DFT results

Formula & Space group & Method & Result \\
\hline
Sr2MgFeO6 & Fm-3m & r2SCAN+U & nearest neighbours (Fe–O) 1.84 Å; nearest neighbours (Mg–O) 2.03 Å; nearest neighbours (Sr–O) 2.74 Å \\
AlRuF6 & R-3 & r2SCAN meta-GGA & hole mass (in the ab plane) 27 m_e; hole mass (along c) 31 m_e \\
CuZnPdF6 & P-31c & HSE06 hybrid DFT & calculated band gap 3.2 eV \\
triclinic C16H16N2O2S & No. 2 & r2SCAN+rVV10 & electrons per atom (filled shells, N 2p) 3.6; band centre from the valence band top (filled shells, N 2p) -6.47 eV; electrons per atom (filled shells, S 3p) 4.4; band centre from the valence band top (filled shells, S 3p) -1.48 eV \\
tetragonal Ni5GaP & No. 123 & r2SCAN meta-GGA & volume 11 Å³/atom \\
rhombohedral Sr3Pt7Sn2 & No. 166 & r2SCAN meta-GGA & electrons per atom (filled shells, Pt 5d) 9.2; band centre from the Fermi level (filled shells, Pt 5d) -3.26 eV; electrons per atom (filled shells, Sn 5s) 1.5; band centre from the Fermi level (filled shells, Sn 5s) -8.35 eV; electrons per atom (filled shells, Sn 5p) 2.8; band centre from the Fermi level (filled shells, Sn 5p) -4.32 eV \\
tetragonal La7GaBi2N2 & No. 139 & r2SCAN+rVV10 & electrons per atom (filled shells, N 2p) 3.8; band centre from the Fermi level (filled shells, N 2p) -3.39 eV \\
hexagonal Ca10Pt7Ge3 & No. 193 & r2SCAN meta-GGA & interband ε2 (3 eV) 7.5; interband ε2 (5 eV) 5.5 \\
Sc5Rh6Sn & Immm & r2SCAN meta-GGA & wavelength (dip in reflectance) 430 nm; reflectance (dip in reflectance) 32 % \\
monoclinic TlGd(CO3)2 & No. 15 & r2SCAN meta-GGA & volume 14 Å³/atom \\
monoclinic Na2Mn2TiTe6 & No. 12 & HSE06 hybrid DFT & calculated band gap 0.0 eV \\
monoclinic AuInS & No. 14 & r2SCAN meta-GGA & elastic constant (C46) -5.7 GPa \\
orthorhombic Ba2NiSi3 & No. 69 & r2SCAN meta-GGA & absorption of a small sphere in water (400 to 700 nm) 16 μm²/μm³; absorption of a small sphere in water (700 to 1350 nm) 9.2 μm²/μm³ \\
monoclinic LaAgGe2S6 & No. 15 & r2SCAN meta-GGA & distance to the next valence band 0.18 eV \\
Zr2Te & C2/m & r2SCAN+rVV10 & interband ε2 (0.5 eV) 54; interband ε2 (0.75 eV) 36; interband ε2 (1 eV) 25; interband ε2 (1.25 eV) 21; interband ε2 (1.5 eV) 19; interband ε2 (2 eV) 15 \\
monoclinic ScHfNiSi2 & No. 12 & r2SCAN meta-GGA & quadrupole coupling size (Hf) 976 MHz; highest NQR line (Hf) 203 MHz; field gradient Vzz (Ni) 2.27 ×10²¹ V/m²; field gradient's asymmetry (Ni) 0.90; quadrupole coupling size (Ni) 8.90 MHz; highest NQR line (Ni) 5.01 MHz \\
orthorhombic Ca2AlGe & No. 38 & r2SCAN meta-GGA & absorption of a small sphere in water (400 to 700 nm) 17 μm²/μm³; absorption of a small sphere in water (700 to 1350 nm) 5.0 μm²/μm³ \\
tetragonal Ca2Pt3CuSn4 & No. 115 & r2SCAN meta-GGA & states at the Fermi level 0.40 per eV per atom \\
tetragonal VRh3Al2 & No. 123 & r2SCAN meta-GGA & shear modulus 111 GPa; Young's modulus 285 GPa; Poisson ratio 0.28; density 8.55 g/cm³; hydrostatic bulk modulus 214 GPa; universal anisotropy index 0.59 \\
tetragonal RbHgClF2 & No. 123 & r2SCAN meta-GGA & mean electron mass 0.30 m_e \\
tetragonal SrMg2Zn4 & No. 139 & r2SCAN meta-GGA & colour CIELAB (L*) 89; colour CIELAB (a*) -2; colour CIELAB (b*) 0.00; colour CIELAB (C*) 2 \\
tetragonal Y2CoRhB2N2 & No. 115 & r2SCAN meta-GGA & field gradient Vzz (Y) -7.06 ×10²¹ V/m²; field gradient's asymmetry (Y) 0.06; field gradient Vzz (Co) 4.96 ×10²¹ V/m²; field gradient's asymmetry (Co) 0.00; quadrupole coupling size (Co) 50.3 MHz; highest NQR line (Co) 10.8 MHz \\
Ti2PdPt & Cmmm & r2SCAN meta-GGA & width of hyperbolic range 0.00 eV; mean interband ε2 from 800 to 2500 nm 36 \\
Sc2CoNiGa10 & P4/mmm & r2SCAN meta-GGA & electrons per atom (filled shells, Sc 3d) 2.1; band centre from the Fermi level (filled shells, Sc 3d) -2.56 eV; electrons per atom (filled shells, Co 3d) 8.0; band centre from the Fermi level (filled shells, Co 3d) -1.95 eV; electrons per atom (filled shells, Ni 3d) 8.9; band centre from the Fermi level (filled shells, Ni 3d) -2.79 eV \\
tetragonal Fr3MoH8 & No. 121 & r2SCAN meta-GGA & mean electron mass 1.30 m_e \\
tetragonal Ca2Pd5Zn2Sb & No. 127 & r2SCAN meta-GGA & permittivity at 633 nm (ε1) -7.0; permittivity at 633 nm (ε2) 18 \\
YCuMgSe3 & P21/m & HSE06 hybrid DFT & calculated least direct gap 1.62 eV; calculated band gap with spin-orbit coupling 1.56 eV \\
orthorhombic Ti7Zn2In3 & No. 69 & r2SCAN meta-GGA & volume 18 Å³/atom \\
Y3As2S & Immm & r2SCAN meta-GGA & quadrupole coupling size (S) 1.18 MHz; highest NQR line (S) 0.596 MHz \\
rhombohedral MgIn2I6 & No. 146 & r2SCAN+rVV10 & electrons per atom (filled shells, In 5s) 1.5; band centre from the valence band top (filled shells, In 5s) -3.79 eV; electrons per atom (filled shells, In 5p) 1.3; electrons per atom (filled shells, I 5p) 5.3; band centre from the valence band top (filled shells, I 5p) -2.18 eV \\
huntite-type YSc3(BO3)4 & - & r2SCAN meta-GGA & elastic constant (C11) 317 GPa; elastic constant (C12) 152 GPa; elastic constant (C13) 104 GPa; elastic constant (C33) 198 GPa; elastic constant (C44) 42.8 GPa; elastic constant (C14) 32.5 GPa \\
orthorhombic InOBr (indium oxybromide) & No. 59 & r2SCAN+rVV10 shifted to the HSE06 gap & refractive index at long wavelengths 1.97; electronic permittivity 3.87; refractive index at 589 nm 2.02; birefringence at long wavelengths 0.172; birefringence at 589 nm 0.192; Abbe number 23 \\